Computed values

Al on the Mg site adjacent to Sc on the Mg site (Al$_{Mg}$–Sc$_{Mg}$) in rock salt magnesium monoxide (charge +1, spin 1/2, about C2v symmetry, nucleus: Mg with 6 O at 2.08 to 2.35 Å, 2.99 Å from the atom with the most spin, mean of 2 alike) was studied in DFT-HSE06 (remark: the isotropic part lacks core polarization), where its ²⁵Mg principal hyperfine coupling constant of smallest magnitude equals -3.07 MHz, its magnesium-25 hyperfine interaction along the principal axis of second-strongest coupling equals -3.07 MHz and its ²⁵Mg principal hyperfine coupling constant of largest magnitude equals -4.50 MHz.
Within DFT-HSE06, Mg on the Ga site adjacent to N on the O site (Mg$_{Ga}$–N$_{O}$) in beta-gallium sesquioxide (charge +3, spin 1/2, on the O site with 3 Ga at a mean 1.91 Å and the Ga site with 6 O at a mean 2.00 Å, about C1 symmetry, nucleus: Mg with 5 O at 1.93 to 2.17 Å, part of the defect, 2.62 Å from the atom with the most spin) (remark: the isotropic part lacks core polarization) is found to have a ²⁵Mg principal hyperfine coupling constant of smallest magnitude of 0.30 MHz, a magnesium-25 hyperfine interaction along the principal axis of second-strongest coupling of 0.57 MHz and a ²⁵Mg principal hyperfine coupling constant of largest magnitude of 0.93 MHz.